Calculated properties

CuPt-ordered InGaSb2 in R3m (+2% biaxial strain in the (11-20) plane, other dimensions held) was studied in PET-OMat-S (machine-learned potential), where its strain energy E$_s$ equals 7.432 meV atom⁻¹ and its mean biaxial stress (tension positive) equals 1.699 GPa. LuAuGe (lutetium gold germanide) in P6$_3$mc, #186 (-0.75% uniaxial strain parallel to [11$\bar{2}$0]) was studied in AM05, where its strain energy E$_s$ equals 0.446 meV atom⁻¹ and its σ (uniaxial, tension positive) equals -0.963 GPa. Within SevenNet-l3i5 (machine-learned potential), Ti$_3$VO$_8$ (titanium vanadium oxide) in C2/m, #12 (+5.4% [010]/[100] shear strain) is found to have a strain energy E$_s$ of 8.509 meV atom⁻¹ and a shearing stress of 4.770 GPa. CuGaW$_2$O$_8$ (copper gallium tungsten oxide) in P2, #3 (-1.2% uniaxial strain parallel to [001]) was studied in PET-MAD-S 1.6 (machine-learned potential), where its strain energy E$_s$ equals 1.012 meV atom⁻¹ and its σ (uniaxial, tension positive) equals -2.492 GPa. Within Tersoff (force field), ordered Ge$_{0.4}$Si$_{0.6}$ in R$\bar{3}$m, #166 (+4.5% equibiaxial strain in (11$\bar{2}$0), other strain components zero) is found to have a strain energy E$_s$ of 51.79 meV atom⁻¹ and a mean biaxial stress (tension positive) of 7.944 GPa. Cu$_3$CoNi$_2$P$_3$ (copper cobalt nickel phosphide) in Amm2, #38 (ε$_{biax}$ = -1.5% in the (010) plane) was studied in PET-MAD-S 1.6 (machine-learned potential), where its strain energy E$_s$ equals 3.552 meV atom⁻¹ and its mean biaxial stress (tension positive) equals -3.402 GPa. HfW$_2$Ti$_5$C$_8$ (hafnium tungsten titanium carbide) in C2/m, #12 (+2.25% [010]/[001] shear strain) was studied in PET-OMat-S (machine-learned potential), where its strain energy E$_s$ equals 3.117 meV atom⁻¹ and its shearing stress equals 4.191 GPa. Within SevenNet-0 (machine-learned potential), ordered Sc$_{0.6}$In$_{0.4}$N in I4/mmm, #139 (+0.75% uniaxial strain parallel to [001]) is found to have a strain energy E$_s$ of 0.504 meV atom⁻¹ and a σ (uniaxial, tension positive) of 1.756 GPa. Within DFT (LDA), Ta$_2$O$_5$ (tantalum oxide) in C2/m, #12 (-1.5% equibiaxial strain in (001), other strain components zero) is found to have a strain energy E$_s$ of 12.97 meV atom⁻¹ and a mean biaxial stress (tension positive) of -10.01 GPa. A 2D form of HfS$_2$ (hafnium sulfide) (uniaxial strain of +4% parallel to the shortest primitive vector, no Poisson relaxation) was studied in PET-MAD-S 1.6 (machine-learned potential), where its strain energy E$_s$ equals 13.66 meV atom⁻¹ and its σ$_{2D}$ (uniaxial, tensile positive) equals 2.794 N/m. Within DFT-PBE, NbAs (niobium arsenide) in I4$_1$md, #109 (ε$_{biax}$ = -3% in the (100) plane) is found to have a strain energy E$_s$ of 24.39 meV atom⁻¹ and a mean biaxial stress (tension positive) of -7.541 GPa. InGa2N3 in Cm (-1% uniaxial strain along [010]) was studied in DFT-PBEsol, where its strain energy E$_s$ equals 0.932 meV atom⁻¹ and its σ (uniaxial, tension positive) equals -2.281 GPa. Within DFT-PBE, Ta$_2$NbAsO$_{10}$ in Amm2, #38 (ε$_{biax}$ = +1.5% in the (001) plane) is found to have a strain energy E$_s$ of 3.847 meV atom⁻¹ and a mean biaxial stress (tension positive) of 2.475 GPa. Within DFT-PBEsol, CdSnSb$_2$ (cadmium tin antimonide) in I$\bar{4}$2d, #122 (ε$_{biax}$ = -0.75% in the (001) plane) is found to have a strain energy E$_s$ of 0.811 meV atom⁻¹ and a mean biaxial stress (tension positive) of -0.388 GPa. antifluorite Mg$_2$Pb (-3% uniaxial strain parallel to [001]) was studied in PET-OMat-S (machine-learned potential), where its strain energy E$_s$ equals 3.401 meV atom⁻¹ and its σ (uniaxial, tension positive) equals -1.289 GPa. Within MACE-MPA-0 (machine-learned potential), La$_3$Sn$_4$ intermetallic in Cmcm, #63 (uniaxial ε_[010] = -2.25%, ε$_⊥$ = 0) is found to have a strain energy E$_s$ of 4.531 meV atom⁻¹ and a σ (uniaxial, tension positive) of -2.134 GPa. Within DFT (LDA), WSTe in P$\bar{3}$m1, #164 (ε$_{biax}$ = -2.25% in the (0001) plane) is found to have a strain energy E$_s$ of 16.25 meV atom⁻¹ and a mean biaxial stress (tension positive) of -5.793 GPa. Within DFT-PBE, InN (indium nitride) in F$\bar{4}$3m, #216 (ε$_{biax}$ = -4.5% in the (001) plane) is found to have a strain energy E$_s$ of 30.16 meV atom⁻¹ and a mean biaxial stress (tension positive) of -6.938 GPa. HfSn$_3$O$_8$ (hafnium tin oxide) in Pm, #6 (uniaxial ε_[100] = +1.6%, ε$_⊥$ = 0) was studied in DFT-PBE, where its strain energy E$_s$ equals 0.165 meV atom⁻¹ and its σ (uniaxial, tension positive) equals 0.171 GPa. Within GFN1-xTB (tight binding), SnGe3 in P3m1 (+1% uniaxial strain along [0001]) is found to have a strain energy E$_s$ of 0.650 meV atom⁻¹ and a σ (uniaxial, tension positive) of 0.756 GPa. Within PBE+D3(BJ), ordered CdI$_{1.5}$Cl$_{0.5}$ in R$\bar{3}$m, #166 (ε$_{biax}$ = +0.8% in the (0001) plane) is found to have a strain energy E$_s$ of 0.526 meV atom⁻¹ and a mean biaxial stress (tension positive) of 0.410 GPa. Within rev-vdW-DF2, a 2D form of ordered MoS$_{0.5}$Se$_{1.5}$ (uniaxial ε = +4% along the shortest lattice translation) is found to have a strain energy E$_s$ of 15.50 meV atom⁻¹ and a σ$_{2D}$ (uniaxial, tensile positive) of 3.795 N/m. Within SevenNet-0 (machine-learned potential), Ir$_5$Co$_3$Al$_8$ intermetallic in Amm2, #38 (ε$_{biax}$ = +1% in the (100) plane) is found to have a strain energy E$_s$ of 1.162 meV atom⁻¹ and a mean biaxial stress (tension positive) of 1.472 GPa. Within PBEsol+D3(BJ), InGa$_3$SeS$_3$ in P3m1, #156 (uniaxial ε_[0001] = -3%, ε$_⊥$ = 0) is found to have a strain energy E$_s$ of 4.596 meV atom⁻¹ and a σ (uniaxial, tension positive) of -2.195 GPa.